DFT results

wurtzite aluminium nitride (P63mc), point defect N_i, charge +1, spin 1, about Cs symmetry, nucleus: Al with 4 N at 1.87 to 1.90 Å, 4.46 Å from the atom with the most spin, mean of 2 alike by DD-PBE0 on HSE06 geometries -> quadrupole coupling eQVzz/h of ²⁷Al -2.79 MHz, net spin on the atom (in its Voronoi cell) 0.003 electrons
sapphire (aluminum(III) oxide), point defect Fe_i, charge 0, spin 1, about S6 symmetry, nucleus: Al with 6 O at 1.87 to 2.05 Å and 1 Fe at 2.13 Å, 2.13 Å from the atom with the most spin, mean of 2 alike by r2SCAN on HSE06 geometries -> quadrupole coupling eQVzz/h of ²⁷Al -10.9 MHz, net spin on the atom (in its Voronoi cell) -0.026 electrons
ordered Hf0.5Zr0.5O2 (Pc), Al_Zr-Vac_O complex, polar orthorhombic phase, Hf and Zr in alternate (001) planes, charge +2, spin 1/2, on the O site with 2 Hf and 2 Zr at a mean 2.19 Å, about C1 symmetry, nucleus: Al with 6 O at 1.92 to 1.98 Å, part of the defect, 1.95 Å from the atom with the most spin by PBEsol on HSE06 geometries -> quadrupole coupling eQVzz/h of ²⁷Al 3.50 MHz, net spin on the atom (in its Voronoi cell) -0.006 electrons
indium gallium zinc oxide (InGaZnO4) (P2/m), Al_Zn-O_i complex, Ga and Zn ordered in rows, charge 0, spin 1/2, about C1 symmetry, nucleus: Al with 5 O at 1.79 to 1.87 Å, part of the defect, 1.79 Å from the atom with the most spin by DD-PBE0 on HSE06 geometries (remark: this charge is never the stable one) -> quadrupole coupling eQVzz/h of ²⁷Al 9.79 MHz, net spin on the atom (in its Voronoi cell) -0.009 electrons